Crystal & Case & Functional & Ground-state q_Bader(N) [e] & Final-state partial charge on N from Bader analysis, including the charge of the core hole [e] \\
\hline
β-Si3N4(0001) with 6.0 NH2 and 6.0 NH per nm² & surface N atom (bonded to 2 H and Si, and to B of the adsorbate; donating an H bond to N; level with the adsorbate-free surface's top heavy atom) beside intact adsorbed BF3, coverage 0.67 per nm² & r2SCAN on r2SCAN+rVV10 geometries & -1.70 & -1.51 \\